First-principles data

full-Heusler Co$_{2}$MnSi
functional: r2SCAN
density: 7.66 g/cm3
signed distance to the hull of all other phases (positive above): -122 meV atom⁻¹
atomization energy per atom: 4.83 eV atom⁻¹
electronic density of states at the Fermi level N(E$_{F}$): 0.28 per eV per atom

Sr$_{2}$O(CN$_{2}$) in C2/c, no. 15
functional: r2SCAN
density: 3.93 g/cm3
signed distance to the hull of all other phases (positive above): 59 meV atom⁻¹
atomization energy per atom: 5.52 eV atom⁻¹

InSbSe$_{2}$ in R$\bar{3}$m, no. 166
functional: r2SCAN+rVV10
density: 6.15 g/cm3
signed distance to the hull of all other phases (positive above): 162 meV atom⁻¹
atomization energy per atom: 3.04 eV atom⁻¹
electronic density of states at the Fermi level N(E$_{F}$): 0.04 per eV per atom

nickel oxide (NiO) in Fm$\bar{3}$m, no. 225
functional: r2SCAN+U+rVV10
density: 6.84 g/cm3
signed distance to the hull of all other phases (positive above): -96 meV atom⁻¹
experiment: density 6.8 g/cm³ (NaCl type, pycnometry)

barium nitride (BaN$_{2}$) in C2/c, no. 15
functional: PBEsol
density: 5.16 g/cm3
signed distance to the hull of all other phases (positive above): -228 meV atom⁻¹
electronic density of states at the Fermi level N(E$_{F}$): 0.46 per eV per atom

intermetallic Ti$_{3}$Zn$_{2}$Ga in P4/mmm, no. 123
functional: r2SCAN+rVV10
density: 6.24 g/cm3
signed distance to the hull of all other phases (positive above): 32 meV atom⁻¹
atomization energy per atom: 3.88 eV atom⁻¹
electronic density of states at the Fermi level N(E$_{F}$): 0.41 per eV per atom

Co$_{2}$(AsO$_{4}$)Cl in P2$_{1}$/m, no. 11
functional: r2SCAN
density: 4.37 g/cm3
signed distance to the hull of all other phases (positive above): 17 meV atom⁻¹
atomization energy per atom: 4.35 eV atom⁻¹

TlInS$_{2}$-III in P6$_{3}$/mmc, no. 194
functional: r2SCAN
density: 6.59 g/cm3
signed distance to the hull of all other phases (positive above): -21 meV atom⁻¹
atomization energy per atom: 3.30 eV atom⁻¹

intermetallic Sc$_{4}$FeAl$_{3}$ in P4/mmm, no. 123
functional: r2SCAN
density: 3.54 g/cm3
signed distance to the hull of all other phases (positive above): 36 meV atom⁻¹
atomization energy per atom: 4.31 eV atom⁻¹
electronic density of states at the Fermi level N(E$_{F}$): 0.57 per eV per atom

zirconium titanium nitride (Zr$_{2}$Ti$_{2}$N$_{3}$) in R$\bar{3}$m, no. 166
functional: r2SCAN
density: 6.17 g/cm3
signed distance to the hull of all other phases (positive above): 63 meV atom⁻¹
atomization energy per atom: 6.71 eV atom⁻¹
electronic density of states at the Fermi level N(E$_{F}$): 0.40 per eV per atom

calcium ferrite-type SrIn$_{2}$O$_{4}$
functional: r2SCAN
density: 6.81 g/cm3
signed distance to the hull of all other phases (positive above): -65 meV atom⁻¹
atomization energy per atom: 4.79 eV atom⁻¹

osmium silicide (OsSi$_{2}$) in Cmce, no. 64
functional: r2SCAN
density: 9.66 g/cm3
signed distance to the hull of all other phases (positive above): -105 meV atom⁻¹
atomization energy per atom: 6.30 eV atom⁻¹
experiment: density 9.66 g/cm³ (orthorhombic, X-ray density, X-ray diffraction)

ruthenium nitride (RuN) in F$\bar{4}$3m, no. 216
functional: r2SCAN
density: 8.25 g/cm3
signed distance to the hull of all other phases (positive above): 169 meV atom⁻¹
atomization energy per atom: 5.37 eV atom⁻¹
electronic density of states at the Fermi level N(E$_{F}$): 0.53 per eV per atom

nickel vanadium oxide (NiV$_{11}$O$_{18}$) in P1, no. 1
functional: r2SCAN+U
density: 4.98 g/cm3
signed distance to the hull of all other phases (positive above): 15 meV atom⁻¹
electronic density of states at the Fermi level N(E$_{F}$): 0.23 per eV per atom

Ba3SbBO3 in P63/mmc
functional: r2SCAN
density: 4.96 g/cm3
signed distance to the hull of all other phases (positive above): -49 meV atom⁻¹
atomization energy per atom: 5.46 eV atom⁻¹

HfMn2Ga5 in I4/mmm, no spin
functional: r2SCAN
density: 9.12 g/cm3
atomization energy per atom: 3.40 eV atom⁻¹
electronic density of states at the Fermi level N(E$_{F}$): 0.992 per eV per atom

Ba$_{2}$O(SeO$_{4}$) in C2/m, no. 12
functional: r2SCAN
density: 4.82 g/cm3
signed distance to the hull of all other phases (positive above): 6 meV atom⁻¹
atomization energy per atom: 4.69 eV atom⁻¹

CaLaCoNbO$_{6}$ in P2$_{1}$, no. 4
functional: r2SCAN
density: 5.74 g/cm3
signed distance to the hull of all other phases (positive above): 8 meV atom⁻¹
atomization energy per atom: 6.37 eV atom⁻¹

RbHCl$_{2}$ in I4/mcm, no. 140
functional: r2SCAN
density: 2.49 g/cm3
signed distance to the hull of all other phases (positive above): -22 meV atom⁻¹
atomization energy per atom: 2.87 eV atom⁻¹

intermetallic AgZn$_{3}$ in P$\bar{6}$m2, no. 187
functional: r2SCAN
density: 8.42 g/cm3
signed distance to the hull of all other phases (positive above): 19 meV atom⁻¹
atomization energy per atom: 1.84 eV atom⁻¹
electronic density of states at the Fermi level N(E$_{F}$): 0.23 per eV per atom

barium aluminum telluride (BaAl$_{2}$Te$_{4}$) in P4/nbm, no. 125
functional: r2SCAN+rVV10
density: 4.75 g/cm3
signed distance to the hull of all other phases (positive above): -70 meV atom⁻¹
atomization energy per atom: 3.88 eV atom⁻¹

AgCoPO$_{4}$ in Pnma, no. 62
functional: r2SCAN+U+rVV10
density: 5.32 g/cm3
signed distance to the hull of all other phases (positive above): 47 meV atom⁻¹

intermetallic Fe$_{3}$Rh$_{4}$Al in P4/mmm, no. 123
functional: r2SCAN
density: 9.44 g/cm3
signed distance to the hull of all other phases (positive above): 3 meV atom⁻¹
atomization energy per atom: 5.39 eV atom⁻¹
electronic density of states at the Fermi level N(E$_{F}$): 0.64 per eV per atom

intermetallic Sc$_{2}$Pt in Pnma, no. 62
functional: r2SCAN
density: 7.76 g/cm3
signed distance to the hull of all other phases (positive above): -57 meV atom⁻¹
atomization energy per atom: 5.62 eV atom⁻¹
electronic density of states at the Fermi level N(E$_{F}$): 0.96 per eV per atom